Simulation summary

| formula | symmetry | functional | electronic permittivity | lowest optical vibration at Γ [cm⁻¹] | highest vibration at Γ, with the longitudinal shift [cm⁻¹] |
|---|---|---|---|---|---|
| CaGe2O5 | Pbam | r²SCANh | 3.50 | 125 | 811 |